Computed values

## C4H14N2O10Te2V2 [P-1]
r²SCAN + spin-orbit coupling results
band gap Eg including spin-orbit coupling (r2SCAN): 3.21 eV

## CsK2CaBr5 [Immm]
r²SCAN + spin-orbit coupling results
band gap Eg including spin-orbit coupling (r2SCAN): 4.68 eV